Calculated properties

- tetragonal PtAl$_{4}$Ge (P4/mmm, tetragonal), (101) slab, 6.9 Å thick film: MS1 WF 3.84 eV
- SrAuBi2 (P4/nmm), (100) surface, 9.5 Å film: vdW-DF3-opt1 WF 3.75 eV
- monoclinic VHf$_{2}$NbC$_{4}$ (C2/m, monoclinic), (010) slab, 6.3 Å thick film: optB88-vdW WF 3.89 eV
- Zr2Pd2AlSb (I-42d), (110) surface, 8.8 Å film: HSE06 hybrid DFT (remark: doubtful) WF 3.88 eV
- monoclinic Nb$_{2}$MoTe$_{6}$ (C2/m, monoclinic), 2D sheet, layer count 1: DFT-LDA (remark: doubtful) WF 5.00 eV
- trigonal Mn$_{2}$Ga$_{2}$Si (P$\bar{3}$m1, trigonal), (0001) slab, 14.9 Å thick film: DFT (PBEsol) WF 4.50 eV
- Sr$_{2}$LaAg$_{6}$, (10$\bar{1}$0)-oriented film, ~14 Å thick ({11-20} of the parent hexagonal lattice), outermost Ag replaced by Cd: r2SCAN meta-GGA WF 3.57 eV
- trigonal MnFe (P$\bar{3}$m1, trigonal), (10$\bar{1}$0) slab, 6.3 Å thick film: DFT (PBEsol) (remark: doubtful) WF 4.84 eV
- orthorhombic Ag$_{5}$Al (Cmmm, orthorhombic), (010) slab, 12.1 Å thick film: r2SCAN+D4 WF 4.14 eV
- Pd$_{2}$AgSb, (110)-oriented film, ~9 Å thick, indexed on the ordered crystal's axes, outermost Ag replaced by Au: BLYP WF 4.49 eV
- rhombohedral Zr$_{3}$VSe$_{8}$ (R$\bar{3}$m, rhombohedral), 2D sheet, 2-layer-thick film: rVV10 WF 5.63 eV
- monoclinic Sc$_{3}$Ta$_{2}$NbC$_{6}$ (C2/m, monoclinic), (010) slab, 9.5 Å thick film: DFT (PBEsol) WF 3.64 eV
- Sr3RhN3 (P63/m), (0001) surface, 7.9 Å film: r2SCAN+SOC WF 2.87 eV
- CrPt5, (010) film, about 12 Å thick, with Au for the outermost Pt: DFT-LDA WF 5.30 eV
- Mg4Pd5Au (P4/mmm), (110) surface, 9.1 Å film: AM05 WF 3.89 eV
- monoclinic Cs$_{2}$TaF$_{2}$Br$_{4}$ (C2/m, monoclinic), (110) slab, 6.1 Å thick film: r2SCAN+rVV10+SOC WF 3.43 eV
- MgYAuAg, (110)-oriented film, ca. 7 Å thick, outermost silver exchanged for indium: HSE06 hybrid DFT WF 3.81 eV
- orthorhombic Ta$_{6}$WMo$_{5}$ (Immm, orthorhombic), (001) slab, 20.3 Å thick film: DFT (PBEsol) WF 4.68 eV
- NiAlP (F-43m), (110) surface, 15.4 Å film: TASK WF 4.13 eV
- rhombohedral Pd$_{2}$AuBi$_{4}$ (R$\bar{3}$m, rhombohedral), (10$\bar{1}$1) slab, 7.8 Å thick film: HSE06 hybrid DFT (remark: doubtful) WF 4.23 eV
- orthorhombic TiNb$_{5}$ (Cmmm, orthorhombic), (100) slab, 9.2 Å thick film: r2SCAN meta-GGA WF 4.59 eV
- tetragonal Ti$_{4}$CoCu$_{3}$ (I4mm, tetragonal), (100) slab, 10.7 Å thick film: r2SCAN meta-GGA WF 4.27 eV
- Y2ZrSb3 (I4/mmm), (100) surface, 8.5 Å film: DFT-LDA WF 3.86 eV
- monoclinic BaPd$_{2}$SnSb (P2$_{1}$/m, monoclinic), (010) slab, 7.0 Å thick film: DFT (PBEsol) WF 3.64 eV
- monoclinic Ca$_{2}$Pt$_{2}$In (C2/c, monoclinic), (100) slab, 14.5 Å thick film: optB88-vdW WF 3.47 eV
- monoclinic Co$_{2}$Ni$_{3}$Al$_{2}$ (C2/m, monoclinic), (110) slab, 9.8 Å thick film: WC WF 4.23 eV
- Ru3PtNi2 (Pmma), (100) surface, 3.7 Å film: r2SCAN meta-GGA WF 5.08 eV
- rhombohedral Nb$_{6}$Cu$_{7}$ (R$\bar{3}$m, rhombohedral), (10$\bar{1}$1) slab, 8.4 Å thick film: DFT (PBEsol) WF 4.05 eV
- monoclinic CaLa$_{2}$Ni$_{4}$Ga$_{2}$ (C2/m, monoclinic), (010) slab, 4.1 Å thick film: DFT (PBEsol) WF 2.74 eV
- tetragonal Rh$_{2}$Pt$_{3}$ (I4/mmm, tetragonal), (110) slab, 5.8 Å thick film: DFT (PBEsol) WF 5.52 eV
- monoclinic Pd$_{5}$AuAl$_{6}$ (P2/m, monoclinic), (001) slab, 19.5 Å thick film: HSEsol WF 4.92 eV
- orthorhombic Ca$_{2}$IrPdZn (Imm2, orthorhombic), (100) slab, 4.2 Å thick film: HSE06 hybrid DFT WF 3.14 eV